Q: What does LDA give for MnRhCoAl (space group P-43m)?
A: The DOS near EF (about ±0.4 eV) is 0.698 states/eV per atom, the spin polarisation of the electronic states near the Fermi level is 65.36 %, the largest local magnetic moment (spin contribution) is 2.872 μ_B and the energy difference ΔE with respect to the F-43m ordered configuration is 45.98 meV atom⁻¹.